Relaxed structures from a DFT study of the etch step *Al + *NH + HCl(g) + H2O(g) → *Al-Cl + *NH-H + H2O(g) (HCl splitting its H-Cl bond over Al and NH, with H2O as the proton's relay) on AlN(10-10), with one OH on each top Al and one H on each top N

They can include metastable forms, forms that only their symmetry keeps from distorting, and reference structures, such as a clean host or a free molecule. Many lattices were held, and may come from another functional. Learned potentials proposed many of the starting structures, and made any amorphous part.

A slab (48 Al, 1 Cl, 27 H, 48 N and 13 O atoms), relaxed in r2SCAN+rVV10 with the first 66 atoms held:
137
Lattice="10.556 0 0 -4.6852 8.7729 0 0 0 27.5" pbc="T T F"
H 3.759 1.331 6
H 6.495 2.793 6.001
H -1.322 4.256 6
H 1.415 5.717 6.001
H 4.154 7.18 6
H -3.665 8.642 6.001
O 1.744 0.235 6.521
O 4.482 1.697 6.521
O 7.219 3.159 6.521
O -0.599 4.622 6.521
O 2.139 6.083 6.521
O 4.877 7.546 6.521
H 8.129 1.276 7.295
H 0.311 2.738 7.295
H 3.049 4.2 7.295
H 5.787 5.662 7.295
H -2.032 7.125 7.295
H 0.706 8.587 7.295
Al 1.382 0.71 8.15
N 8.305 0.917 8.241
Al 4.12 2.172 8.15
N 0.487 2.38 8.241
Al 6.857 3.634 8.15
N 3.225 3.842 8.241
Al -0.961 5.096 8.15
N 5.963 5.304 8.241
Al 1.777 6.558 8.15
N -1.856 6.766 8.241
Al 4.515 8.021 8.15
N 0.882 8.228 8.241
Al 6.636 0.75 9.088
N 3.014 0.944 9.072
Al -1.182 2.212 9.088
N 5.751 2.406 9.072
Al 1.556 3.675 9.088
N 8.489 3.868 9.072
Al 4.293 5.137 9.088
N 0.671 5.33 9.072
Al -3.525 6.599 9.088
N 3.409 6.792 9.072
Al -0.787 8.061 9.088
N -4.409 8.254 9.072
Al 0 -0.001 10.861
N 6.924 0.212 10.868
Al 2.738 1.462 10.861
N -0.894 1.675 10.868
Al 5.475 2.924 10.861
N 1.844 3.137 10.868
Al -2.343 4.386 10.861
N 4.582 4.599 10.868
Al 0.395 5.848 10.861
N -3.237 6.061 10.868
Al 3.133 7.31 10.861
N -0.499 7.523 10.868
Al 5.278 0.001 11.768
N 1.645 0.212 11.762
Al 8.015 1.463 11.768
N 4.383 1.675 11.762
Al 0.197 2.925 11.768
N 7.121 3.137 11.762
Al 2.935 4.387 11.768
N -0.697 4.599 11.762
Al 5.673 5.849 11.768
N 2.041 6.061 11.762
Al -2.145 7.311 11.768
N 4.778 7.523 11.762
Al 1.374 0.736 13.547
Al 1.759 6.578 13.546
Al 4.502 8.043 13.547
N 8.29 0.942 13.555
Al 4.107 2.193 13.558
N 0.479 2.408 13.555
Al 6.84 3.657 13.551
N 3.213 3.866 13.563
Al -0.974 5.117 13.552
N 5.946 5.328 13.553
N -1.863 6.792 13.555
N 0.869 8.257 13.56
Al -1.172 2.197 14.444
N 8.485 3.866 14.446
Al -3.513 6.578 14.443
N 3.405 6.787 14.435
N -4.4 8.255 14.433
Al 6.646 0.737 14.46
N 3.015 0.945 14.459
N 5.753 2.412 14.466
Al 1.568 3.651 14.468
Al 4.305 5.115 14.46
N 0.674 5.327 14.45
Al -0.777 8.043 14.461
Al 0.002 0.043 16.202
Al 2.729 1.473 16.248
N -0.89 1.688 16.218
Al 8.203 4.396 16.227
Al 0.385 5.869 16.229
N 7.311 6.045 16.221
Al 3.098 7.332 16.199
N -0.498 7.522 16.248
N 6.918 0.22 16.251
Al 5.467 2.941 16.254
N 1.846 3.132 16.265
N 4.592 4.605 16.262
N 4.773 7.524 16.991
N 1.659 0.172 17.078
N 4.397 1.648 17.098
N 7.145 3.099 17.114
N -0.689 4.586 17.058
Al 5.675 5.875 17.132
N 2.058 6.038 17.075
Al 8.053 1.415 17.169
Al 0.198 2.918 17.173
Al 2.946 4.369 17.182
Al -2.139 7.267 17.154
Al 0.596 8.751 17.18
H 4.591 7.902 17.923
H 4.174 1.999 18.041
H -0.863 4.911 18.019
H 1.846 6.408 18.014
H 1.53 0.424 18.075
H 6.989 3.409 18.079
O -2.051 6.572 18.748
O 8.471 0.892 18.803
O 0.118 2.479 18.834
O 3.182 3.762 18.774
O 0.843 8.124 18.765
O 5.912 5.719 18.875
H 9.217 1.488 19.071
H 6.87 5.874 19.068
H 0.82 2.177 19.429
H 3.641 4.203 19.49
H -1.889 7.18 19.486
H 1.169 8.62 19.516
H 5.375 6.911 19.669
H 4.528 8.395 19.748
O 5.149 7.769 20.226
Cl 1.772 0.341 20.412
H 6.082 8.292 20.353

A slab (48 Al, 1 Cl, 27 H, 48 N and 13 O atoms), relaxed in r2SCAN+rVV10 with the first 66 atoms held:
137
Lattice="10.556 0 0 -4.6852 8.7729 0 0 0 27.5" pbc="T T F"
H 3.759 1.331 6
H 6.495 2.793 6.001
H -1.322 4.256 6
H 1.415 5.717 6.001
H 4.154 7.18 6
H -3.665 8.642 6.001
O 1.744 0.235 6.521
O 4.482 1.697 6.521
O 7.219 3.159 6.521
O -0.599 4.622 6.521
O 2.139 6.083 6.521
O 4.877 7.546 6.521
H 8.129 1.276 7.295
H 0.311 2.738 7.295
H 3.049 4.2 7.295
H 5.787 5.662 7.295
H -2.032 7.125 7.295
H 0.706 8.587 7.295
Al 1.382 0.71 8.15
N 8.305 0.917 8.241
Al 4.12 2.172 8.15
N 0.487 2.38 8.241
Al 6.857 3.634 8.15
N 3.225 3.842 8.241
Al -0.961 5.096 8.15
N 5.963 5.304 8.241
Al 1.777 6.558 8.15
N -1.856 6.766 8.241
Al 4.515 8.021 8.15
N 0.882 8.228 8.241
Al 6.636 0.75 9.088
N 3.014 0.944 9.072
Al -1.182 2.212 9.088
N 5.751 2.406 9.072
Al 1.556 3.675 9.088
N 8.489 3.868 9.072
Al 4.293 5.137 9.088
N 0.671 5.33 9.072
Al -3.525 6.599 9.088
N 3.409 6.792 9.072
Al -0.787 8.061 9.088
N -4.409 8.254 9.072
Al 0 -0.001 10.861
N 6.924 0.212 10.868
Al 2.738 1.462 10.861
N -0.894 1.675 10.868
Al 5.475 2.924 10.861
N 1.844 3.137 10.868
Al -2.343 4.386 10.861
N 4.582 4.599 10.868
Al 0.395 5.848 10.861
N -3.237 6.061 10.868
Al 3.133 7.31 10.861
N -0.499 7.523 10.868
Al 5.278 0.001 11.768
N 1.645 0.212 11.762
Al 8.015 1.463 11.768
N 4.383 1.675 11.762
Al 0.197 2.925 11.768
N 7.121 3.137 11.762
Al 2.935 4.387 11.768
N -0.697 4.599 11.762
Al 5.673 5.849 11.768
N 2.041 6.061 11.762
Al -2.145 7.311 11.768
N 4.778 7.523 11.762
N 8.289 0.937 13.545
Al 6.829 3.664 13.542
N 3.226 3.863 13.543
Al -0.979 5.127 13.543
Al 1.765 6.596 13.539
Al 4.502 8.036 13.545
Al 1.375 0.726 13.555
Al 4.11 2.182 13.552
N 0.478 2.403 13.551
N 5.962 5.348 13.574
N -1.868 6.797 13.579
N 0.846 8.253 13.576
Al 6.638 0.736 14.449
Al 9.37 2.199 14.426
N 5.75 2.411 14.448
Al 1.577 3.668 14.42
N 8.476 3.872 14.42
N 0.678 5.337 14.414
N 3.408 6.792 14.439
N -4.405 8.25 14.449
N 3.02 0.928 14.469
Al 4.307 5.119 14.454
Al -3.492 6.588 14.514
Al -0.788 8.017 14.537
Al 10.48 0.031 16.19
N 6.911 0.225 16.213
Al 2.749 1.53 16.216
N 9.634 1.696 16.206
Al 5.461 2.932 16.237
N 1.869 3.175 16.192
Al 8.186 4.368 16.195
N 4.593 4.595 16.233
Al 0.449 5.852 16.19
Al 3.107 7.348 16.216
N -3.2 6.071 16.335
N -0.512 7.463 16.372
N -0.664 4.573 16.955
N 4.777 7.503 17.037
N 1.458 0.508 17.131
N 4.402 1.629 17.092
Al 0.214 2.934 17.06
N 7.128 3.105 17.07
N 2.081 6.031 17.059
Al 8.02 1.437 17.154
Al 2.958 4.377 17.154
Al 5.663 5.838 17.169
Al 0.627 8.732 17.239
Al -1.865 6.746 17.554
H -2.779 8.637 17.789
H 1.105 1.137 17.905
H 4.181 1.976 18.036
H 6.997 3.414 18.038
H -0.851 4.692 17.967
H 1.874 6.443 17.986
H 4.658 7.835 18.005
O 0.447 2.497 18.726
O 8.168 0.945 18.789
O 3.111 3.771 18.771
O 1.206 8.159 18.761
O 5.704 5.413 18.859
O -2.102 5.515 18.85
H 2.008 8.604 19.087
H 1.215 2.883 19.174
H 6.618 5.306 19.174
H 8.963 0.833 19.322
H 3.781 4.182 19.331
Cl -1.692 8.22 19.346
H -1.844 5.832 19.721
H 5.568 7.125 19.812
O 5.585 8.094 19.925
H -4.038 8.304 20.071

A slab (48 Al, 1 Cl, 27 H, 48 N and 13 O atoms), relaxed in r2SCAN+rVV10 with the first 66 atoms held:
137
Lattice="10.556 0 0 -4.6852 8.7729 0 0 0 27.5" pbc="T T F"
H 3.759 1.331 6
H 6.495 2.793 6.001
H -1.322 4.256 6
H 1.415 5.717 6.001
H 4.154 7.18 6
H -3.665 8.642 6.001
O 1.744 0.235 6.521
O 4.482 1.697 6.521
O 7.219 3.159 6.521
O -0.599 4.622 6.521
O 2.139 6.083 6.521
O 4.877 7.546 6.521
H 8.129 1.276 7.295
H 0.311 2.738 7.295
H 3.049 4.2 7.295
H 5.787 5.662 7.295
H -2.032 7.125 7.295
H 0.706 8.587 7.295
Al 1.382 0.71 8.15
N 8.305 0.917 8.241
Al 4.12 2.172 8.15
N 0.487 2.38 8.241
Al 6.857 3.634 8.15
N 3.225 3.842 8.241
Al -0.961 5.096 8.15
N 5.963 5.304 8.241
Al 1.777 6.558 8.15
N -1.856 6.766 8.241
Al 4.515 8.021 8.15
N 0.882 8.228 8.241
Al 6.636 0.75 9.088
N 3.014 0.944 9.072
Al -1.182 2.212 9.088
N 5.751 2.406 9.072
Al 1.556 3.675 9.088
N 8.489 3.868 9.072
Al 4.293 5.137 9.088
N 0.671 5.33 9.072
Al -3.525 6.599 9.088
N 3.409 6.792 9.072
Al -0.787 8.061 9.088
N -4.409 8.254 9.072
Al 0 -0.001 10.861
N 6.924 0.212 10.868
Al 2.738 1.462 10.861
N -0.894 1.675 10.868
Al 5.475 2.924 10.861
N 1.844 3.137 10.868
Al -2.343 4.386 10.861
N 4.582 4.599 10.868
Al 0.395 5.848 10.861
N -3.237 6.061 10.868
Al 3.133 7.31 10.861
N -0.499 7.523 10.868
Al 5.278 0.001 11.768
N 1.645 0.212 11.762
Al 8.015 1.463 11.768
N 4.383 1.675 11.762
Al 0.197 2.925 11.768
N 7.121 3.137 11.762
Al 2.935 4.387 11.768
N -0.697 4.599 11.762
Al 5.673 5.849 11.768
N 2.041 6.061 11.762
Al -2.145 7.311 11.768
N 4.778 7.523 11.762
Al 1.365 0.731 13.549
Al 4.106 2.193 13.549
Al 6.846 3.659 13.545
N 8.294 0.941 13.556
N 0.474 2.407 13.559
N 3.211 3.867 13.557
Al -0.972 5.118 13.553
N 5.949 5.331 13.555
Al 1.763 6.581 13.552
N -1.867 6.792 13.559
Al 4.501 8.041 13.553
N 0.869 8.254 13.556
N 3.011 0.942 14.442
N 5.758 2.406 14.435
N -2.065 3.866 14.447
Al 6.649 0.729 14.454
Al 9.383 2.191 14.457
Al 1.566 3.656 14.461
Al 4.302 5.121 14.453
N 0.675 5.332 14.455
Al 7.041 6.58 14.458
N 3.407 6.792 14.455
Al -0.776 8.043 14.458
N 6.146 8.254 14.452
Al -0.009 0.018 16.236
N 6.923 0.207 16.242
Al 2.718 1.478 16.219
N 9.658 1.672 16.244
Al 5.472 2.956 16.203
Al -2.354 4.407 16.225
N 4.578 4.603 16.235
Al 0.387 5.871 16.235
N 7.316 6.059 16.244
Al 3.125 7.328 16.238
N -0.491 7.529 16.25
N 1.837 3.136 16.254
N 4.399 1.666 17.016
N 1.663 0.182 17.072
N 7.134 3.111 17.07
N -0.685 4.58 17.063
N 2.058 6.029 17.102
N 4.795 7.497 17.079
Al 5.283 0.002 17.151
Al 8.022 1.437 17.169
Al 0.191 2.91 17.161
Al 2.954 4.348 17.171
Al 5.679 5.827 17.165
Al -2.134 7.284 17.165
H 1.504 0.516 18.031
H 4.22 2.012 17.963
H 6.931 3.457 18.016
H -0.9 4.933 18.006
H 4.612 7.837 18.032
H 1.873 6.357 18.057
O 8.155 0.838 18.791
O 0.306 2.355 18.791
O 3.232 3.778 18.807
O 5.792 5.218 18.789
O -1.924 6.627 18.753
O 0.755 8.418 18.855
H 3.986 4.23 19.223
H 1.591 8.719 19.246
H 8.886 1.148 19.34
H 6.376 5.683 19.399
H -1.392 7.073 19.416
H 0.84 2.797 19.454
H 3.954 0.638 19.702
H 3.14 1.995 19.675
O 3.07 1.034 19.833
H 1.625 0.213 20.359
Cl -4.168 8.337 20.661

A slab (48 Al, 1 Cl, 27 H, 48 N and 13 O atoms), relaxed in r2SCAN+rVV10 with the first 66 atoms held:
137
Lattice="10.556 0 0 -4.6852 8.7729 0 0 0 27.5" pbc="T T F"
H 3.759 1.331 6
H 6.495 2.793 6.001
H -1.322 4.256 6
H 1.415 5.717 6.001
H 4.154 7.18 6
H -3.665 8.642 6.001
O 1.744 0.235 6.521
O 4.482 1.697 6.521
O 7.219 3.159 6.521
O -0.599 4.622 6.521
O 2.139 6.083 6.521
O 4.877 7.546 6.521
H 8.129 1.276 7.295
H 0.311 2.738 7.295
H 3.049 4.2 7.295
H 5.787 5.662 7.295
H -2.032 7.125 7.295
H 0.706 8.587 7.295
Al 1.382 0.71 8.15
N 8.305 0.917 8.241
Al 4.12 2.172 8.15
N 0.487 2.38 8.241
Al 6.857 3.634 8.15
N 3.225 3.842 8.241
Al -0.961 5.096 8.15
N 5.963 5.304 8.241
Al 1.777 6.558 8.15
N -1.856 6.766 8.241
Al 4.515 8.021 8.15
N 0.882 8.228 8.241
Al 6.636 0.75 9.088
N 3.014 0.944 9.072
Al -1.182 2.212 9.088
N 5.751 2.406 9.072
Al 1.556 3.675 9.088
N 8.489 3.868 9.072
Al 4.293 5.137 9.088
N 0.671 5.33 9.072
Al -3.525 6.599 9.088
N 3.409 6.792 9.072
Al -0.787 8.061 9.088
N -4.409 8.254 9.072
Al 0 -0.001 10.861
N 6.924 0.212 10.868
Al 2.738 1.462 10.861
N -0.894 1.675 10.868
Al 5.475 2.924 10.861
N 1.844 3.137 10.868
Al -2.343 4.386 10.861
N 4.582 4.599 10.868
Al 0.395 5.848 10.861
N -3.237 6.061 10.868
Al 3.133 7.31 10.861
N -0.499 7.523 10.868
Al 5.278 0.001 11.768
N 1.645 0.212 11.762
Al 8.015 1.463 11.768
N 4.383 1.675 11.762
Al 0.197 2.925 11.768
N 7.121 3.137 11.762
Al 2.935 4.387 11.768
N -0.697 4.599 11.762
Al 5.673 5.849 11.768
N 2.041 6.061 11.762
Al -2.145 7.311 11.768
N 4.778 7.523 11.762
Al 4.502 8.043 13.55
Al 1.368 0.731 13.551
N 8.293 0.944 13.556
Al 4.108 2.195 13.551
N 0.474 2.405 13.554
Al 6.844 3.656 13.553
N 3.212 3.867 13.555
Al -0.976 5.118 13.551
N 5.952 5.33 13.557
Al 1.764 6.579 13.55
N -1.87 6.791 13.558
N 0.873 8.254 13.555
N 3.016 0.943 14.446
N 0.672 5.326 14.447
N 3.411 6.792 14.446
Al -0.773 8.043 14.447
Al 6.648 0.732 14.457
Al -1.172 2.197 14.454
N 5.754 2.404 14.454
Al 1.566 3.653 14.456
N -2.068 3.872 14.456
Al 4.305 5.117 14.454
Al 7.041 6.577 14.463
N -4.407 8.252 14.451
Al -0.014 0.028 16.226
N 6.927 0.213 16.246
Al 2.732 1.485 16.225
N -0.897 1.681 16.236
Al 5.464 2.944 16.235
N 1.841 3.135 16.242
Al -2.352 4.404 16.241
N 4.583 4.598 16.235
Al 0.389 5.864 16.225
Al 3.123 7.329 16.223
N -0.491 7.521 16.226
N 7.317 6.061 16.263
N 1.66 0.189 17.063
N 4.4 1.644 17.078
N 7.134 3.113 17.088
N -0.678 4.575 17.086
N 2.059 6.036 17.066
Al -2.122 7.301 17.138
N 4.793 7.503 17.075
Al 8.028 1.441 17.165
Al 0.21 2.896 17.171
Al 2.946 4.364 17.161
Al 5.668 5.825 17.175
Al 0.603 8.748 17.157
H 1.49 0.553 18.011
H 4.181 1.983 18.026
H 6.938 3.453 18.039
H -0.861 4.91 18.04
H 1.862 6.375 18.016
H 4.556 7.868 18.008
O 8.267 0.868 18.787
O 0.346 2.273 18.783
O 3.12 3.792 18.778
O 5.783 5.224 18.793
O -1.834 6.858 18.804
O 0.751 8.115 18.768
H -1.019 7.255 19.165
H 8.957 1.333 19.281
H 3.835 4.173 19.301
H 1.063 2.556 19.367
H 1.319 8.548 19.412
H 6.098 5.741 19.543
H -3.058 7.31 19.78
H 6.16 8.146 19.928
O -3.767 7.609 20.425
H 1.922 0.099 20.879
Cl 2.761 1.135 20.89

A slab (48 Al, 1 Cl, 25 H, 48 N and 12 O atoms), relaxed in r2SCAN+rVV10 with the first 66 atoms held:
134
Lattice="10.556 0 0 -4.6852 8.7729 0 0 0 27.5" pbc="T T F"
H 3.759 1.331 6
H 6.495 2.793 6.001
H -1.322 4.256 6
H 1.415 5.717 6.001
H 4.154 7.18 6
H -3.665 8.642 6.001
O 1.744 0.235 6.521
O 4.482 1.697 6.521
O 7.219 3.159 6.521
O -0.599 4.622 6.521
O 2.139 6.083 6.521
O 4.877 7.546 6.521
H 8.129 1.276 7.295
H 0.311 2.738 7.295
H 3.049 4.2 7.295
H 5.787 5.662 7.295
H -2.032 7.125 7.295
H 0.706 8.587 7.295
Al 1.382 0.71 8.15
N 8.305 0.917 8.241
Al 4.12 2.172 8.15
N 0.487 2.38 8.241
Al 6.857 3.634 8.15
N 3.225 3.842 8.241
Al -0.961 5.096 8.15
N 5.963 5.304 8.241
Al 1.777 6.558 8.15
N -1.856 6.766 8.241
Al 4.515 8.021 8.15
N 0.882 8.228 8.241
Al 6.636 0.75 9.088
N 3.014 0.944 9.072
Al -1.182 2.212 9.088
N 5.751 2.406 9.072
Al 1.556 3.675 9.088
N 8.489 3.868 9.072
Al 4.293 5.137 9.088
N 0.671 5.33 9.072
Al -3.525 6.599 9.088
N 3.409 6.792 9.072
Al -0.787 8.061 9.088
N -4.409 8.254 9.072
Al 0 -0.001 10.861
N 6.924 0.212 10.868
Al 2.738 1.462 10.861
N -0.894 1.675 10.868
Al 5.475 2.924 10.861
N 1.844 3.137 10.868
Al -2.343 4.386 10.861
N 4.582 4.599 10.868
Al 0.395 5.848 10.861
N -3.237 6.061 10.868
Al 3.133 7.31 10.861
N -0.499 7.523 10.868
Al 5.278 0.001 11.768
N 1.645 0.212 11.762
Al 8.015 1.463 11.768
N 4.383 1.675 11.762
Al 0.197 2.925 11.768
N 7.121 3.137 11.762
Al 2.935 4.387 11.768
N -0.697 4.599 11.762
Al 5.673 5.849 11.768
N 2.041 6.061 11.762
Al -2.145 7.311 11.768
N 4.778 7.523 11.762
Al 4.113 2.201 13.549
N 0.469 2.393 13.548
N 3.22 3.872 13.546
Al -0.985 5.121 13.541
Al 1.758 6.59 13.543
N 0.871 8.26 13.543
Al 1.369 0.722 13.555
N 8.276 0.942 13.568
Al 6.844 3.649 13.56
N 5.968 5.333 13.567
N -1.874 6.793 13.553
Al 4.506 8.049 13.552
N 3.02 0.965 14.45
Al 1.568 3.642 14.423
Al 4.312 5.131 14.432
N 0.678 5.31 14.419
N 3.406 6.793 14.442
Al -0.777 8.06 14.432
Al 6.625 0.712 14.502
Al 9.382 2.185 14.456
N 5.742 2.406 14.484
N -2.065 3.87 14.462
Al -3.49 6.571 14.512
N -4.401 8.238 14.461
N -0.507 7.51 16.144
Al 0.025 0 16.244
Al 2.738 1.485 16.229
N 9.668 1.648 16.229
Al 5.455 3.007 16.246
N 1.841 3.154 16.212
Al 8.193 4.396 16.249
N 4.553 4.658 16.217
Al 0.302 5.834 16.158
Al 3.18 7.344 16.212
N 6.906 0.159 16.28
N -3.205 6.062 16.34
N 1.701 0.212 17.071
Al 8.018 1.415 17.15
Al 0.213 2.871 17.139
N 7.13 3.089 17.071
Al 2.894 4.439 17.077
N -0.682 4.535 17.068
N 1.955 6.164 17.095
N 4.812 7.492 17.11
Al 5.691 5.823 17.249
N 4.271 1.931 17.273
Al -2.069 7.318 17.357
Al 0.78 8.118 17.407
H 4.826 1.327 17.92
H 1.467 0.559 18.011
H 3.841 2.548 17.998
H 6.924 3.399 18.029
H -0.784 4.86 18.034
H 4.628 7.885 18.044
H 1.921 6.151 18.123
O -0.557 7.175 18.464
O 5.539 4.915 18.746
O 8.383 0.961 18.788
O 0.405 2.347 18.779
O 2.954 3.996 18.757
O 5.805 0.211 18.881
H 6.689 0.545 19.12
H 9.163 1.354 19.206
H 3.777 4.312 19.174
H 1.105 2.755 19.304
Cl -3.221 7.139 19.407
H -0.621 7.32 19.415
H 6.016 5.312 19.485

A slab (48 Al, 1 Cl, 25 H, 48 N and 12 O atoms), relaxed in r2SCAN+rVV10 with the first 66 atoms held:
134
Lattice="10.556 0 0 -4.6852 8.7729 0 0 0 27.5" pbc="T T F"
H 3.759 1.331 6
H 6.495 2.793 6.001
H -1.322 4.256 6
H 1.415 5.717 6.001
H 4.154 7.18 6
H -3.665 8.642 6.001
O 1.744 0.235 6.521
O 4.482 1.697 6.521
O 7.219 3.159 6.521
O -0.599 4.622 6.521
O 2.139 6.083 6.521
O 4.877 7.546 6.521
H 8.129 1.276 7.295
H 0.311 2.738 7.295
H 3.049 4.2 7.295
H 5.787 5.662 7.295
H -2.032 7.125 7.295
H 0.706 8.587 7.295
Al 1.382 0.71 8.15
N 8.305 0.917 8.241
Al 4.12 2.172 8.15
N 0.487 2.38 8.241
Al 6.857 3.634 8.15
N 3.225 3.842 8.241
Al -0.961 5.096 8.15
N 5.963 5.304 8.241
Al 1.777 6.558 8.15
N -1.856 6.766 8.241
Al 4.515 8.021 8.15
N 0.882 8.228 8.241
Al 6.636 0.75 9.088
N 3.014 0.944 9.072
Al -1.182 2.212 9.088
N 5.751 2.406 9.072
Al 1.556 3.675 9.088
N 8.489 3.868 9.072
Al 4.293 5.137 9.088
N 0.671 5.33 9.072
Al -3.525 6.599 9.088
N 3.409 6.792 9.072
Al -0.787 8.061 9.088
N -4.409 8.254 9.072
Al 0 -0.001 10.861
N 6.924 0.212 10.868
Al 2.738 1.462 10.861
N -0.894 1.675 10.868
Al 5.475 2.924 10.861
N 1.844 3.137 10.868
Al -2.343 4.386 10.861
N 4.582 4.599 10.868
Al 0.395 5.848 10.861
N -3.237 6.061 10.868
Al 3.133 7.31 10.861
N -0.499 7.523 10.868
Al 5.278 0.001 11.768
N 1.645 0.212 11.762
Al 8.015 1.463 11.768
N 4.383 1.675 11.762
Al 0.197 2.925 11.768
N 7.121 3.137 11.762
Al 2.935 4.387 11.768
N -0.697 4.599 11.762
Al 5.673 5.849 11.768
N 2.041 6.061 11.762
Al -2.145 7.311 11.768
N 4.778 7.523 11.762
Al 4.111 2.197 13.549
N 3.218 3.867 13.544
Al -0.99 5.116 13.546
Al 1.758 6.591 13.54
Al 4.511 8.051 13.55
N 0.87 8.262 13.542
Al 1.361 0.723 13.557
N 8.287 0.945 13.558
N 0.459 2.392 13.554
Al 6.852 3.653 13.56
N 5.973 5.335 13.566
N -1.875 6.792 13.555
Al 1.561 3.642 14.416
Al 4.316 5.126 14.419
N 0.676 5.313 14.422
N 3.415 6.782 14.425
Al -0.777 8.055 14.431
Al 6.642 0.724 14.475
N 3.016 0.96 14.453
Al 9.371 2.177 14.494
N 5.744 2.41 14.477
N -2.067 3.871 14.48
Al -3.489 6.573 14.522
N -4.403 8.244 14.476
N 6.934 0.149 16.21
Al 2.707 1.488 16.222
Al 5.464 3.011 16.233
N 1.829 3.164 16.205
N 4.557 4.659 16.208
Al 0.311 5.831 16.163
Al 3.202 7.341 16.184
N -0.499 7.502 16.15
Al 0 0.025 16.262
N 9.63 1.656 16.273
Al 8.189 4.376 16.277
N -3.195 6.061 16.348
N 1.693 0.204 17.093
Al 0.196 2.874 17.145
N 7.112 3.081 17.122
Al 2.893 4.445 17.06
N -0.684 4.559 17.103
N 1.965 6.174 17.087
N 4.812 7.489 17.115
N 4.243 1.949 17.247
Al 5.689 5.827 17.226
Al 0.838 8.196 17.319
Al 7.911 1.347 17.369
Al -2.031 7.338 17.358
H 4.817 1.374 17.882
H 1.475 0.576 18.028
H 3.821 2.576 17.971
H 4.627 7.901 18.043
H 6.863 3.443 18.053
H -0.796 4.846 18.08
H 1.937 6.163 18.113
O 6.247 0.543 18.533
O -0.424 7.512 18.503
O 2.991 4.014 18.747
O 0.55 2.409 18.78
O 5.517 4.978 18.758
O 8.703 0.979 18.883
H 9.56 1.375 19.103
H 3.825 4.354 19.13
H 1.286 2.857 19.218
Cl -2.976 6.961 19.437
H 6.385 0.479 19.481
H 6.025 5.37 19.478
H -0.53 7.603 19.456

A slab (48 Al, 1 Cl, 25 H, 48 N and 12 O atoms), relaxed in r2SCAN+rVV10 with the first 66 atoms held:
134
Lattice="10.556 0 0 -4.6852 8.7729 0 0 0 27.5" pbc="T T F"
H 3.759 1.331 6
H 6.495 2.793 6.001
H -1.322 4.256 6
H 1.415 5.717 6.001
H 4.154 7.18 6
H -3.665 8.642 6.001
O 1.744 0.235 6.521
O 4.482 1.697 6.521
O 7.219 3.159 6.521
O -0.599 4.622 6.521
O 2.139 6.083 6.521
O 4.877 7.546 6.521
H 8.129 1.276 7.295
H 0.311 2.738 7.295
H 3.049 4.2 7.295
H 5.787 5.662 7.295
H -2.032 7.125 7.295
H 0.706 8.587 7.295
Al 1.382 0.71 8.15
N 8.305 0.917 8.241
Al 4.12 2.172 8.15
N 0.487 2.38 8.241
Al 6.857 3.634 8.15
N 3.225 3.842 8.241
Al -0.961 5.096 8.15
N 5.963 5.304 8.241
Al 1.777 6.558 8.15
N -1.856 6.766 8.241
Al 4.515 8.021 8.15
N 0.882 8.228 8.241
Al 6.636 0.75 9.088
N 3.014 0.944 9.072
Al -1.182 2.212 9.088
N 5.751 2.406 9.072
Al 1.556 3.675 9.088
N 8.489 3.868 9.072
Al 4.293 5.137 9.088
N 0.671 5.33 9.072
Al -3.525 6.599 9.088
N 3.409 6.792 9.072
Al -0.787 8.061 9.088
N -4.409 8.254 9.072
Al 0 -0.001 10.861
N 6.924 0.212 10.868
Al 2.738 1.462 10.861
N -0.894 1.675 10.868
Al 5.475 2.924 10.861
N 1.844 3.137 10.868
Al -2.343 4.386 10.861
N 4.582 4.599 10.868
Al 0.395 5.848 10.861
N -3.237 6.061 10.868
Al 3.133 7.31 10.861
N -0.499 7.523 10.868
Al 5.278 0.001 11.768
N 1.645 0.212 11.762
Al 8.015 1.463 11.768
N 4.383 1.675 11.762
Al 0.197 2.925 11.768
N 7.121 3.137 11.762
Al 2.935 4.387 11.768
N -0.697 4.599 11.762
Al 5.673 5.849 11.768
N 2.041 6.061 11.762
Al -2.145 7.311 11.768
N 4.778 7.523 11.762
Al 1.367 0.729 13.545
Al 4.118 2.2 13.539
N 3.21 3.869 13.548
Al 4.486 8.045 13.543
N 8.288 0.953 13.559
N 0.469 2.403 13.554
Al 6.847 3.66 13.554
Al -0.976 5.123 13.555
N 5.958 5.334 13.564
Al 1.764 6.581 13.554
N -1.87 6.788 13.558
N 0.873 8.249 13.553
N 3.03 0.925 14.415
N 5.76 2.41 14.439
Al 1.563 3.653 14.442
N 6.148 8.238 14.432
Al 6.636 0.724 14.485
Al -1.179 2.205 14.456
N -2.066 3.892 14.493
Al 4.3 5.125 14.45
N 0.666 5.321 14.465
Al -3.501 6.575 14.485
N 3.405 6.8 14.455
Al -0.762 8.023 14.461
Al 2.868 1.475 16.166
N 9.654 1.623 16.212
Al 5.496 2.961 16.215
N 1.891 3.092 16.191
N 4.569 4.588 16.211
Al 0.389 5.909 16.231
Al 3.068 7.343 16.245
N -0.52 7.526 16.237
Al 5.78 8.685 16.182
N 6.898 0.227 16.265
Al -2.383 4.47 16.265
N -3.25 6.146 16.324
N 1.529 0.395 17.08
N 4.463 1.694 17.069
Al 0.559 2.245 17.125
N 7.158 3.141 17.084
N 2.049 5.998 17.063
N 4.749 7.466 17.107
Al 8.015 1.447 17.15
Al 2.937 4.344 17.15
Al 5.627 5.796 17.206
N -0.787 4.804 17.257
Al -2.096 7.446 17.349
Al 0.518 8.725 17.419
H -0.381 4.047 17.834
H 4.161 2.052 17.984
H 6.928 3.435 18.041
H 1.891 6.392 18.007
H 4.558 7.857 18.039
H 1.567 0.487 18.106
H -1.147 5.362 18.05
O -1.055 8.468 18.508
O 8.395 0.956 18.776
O 0.331 2.649 18.781
O 2.944 3.676 18.762
O 5.392 5.026 18.757
O 1.424 8.161 18.823
H 2.256 8.584 19.078
H 1.135 3.024 19.188
H 9.036 1.464 19.286
H 3.667 4.039 19.292
Cl -2.627 6.391 19.343
H -0.844 8.153 19.391
H 5.907 5.358 19.496
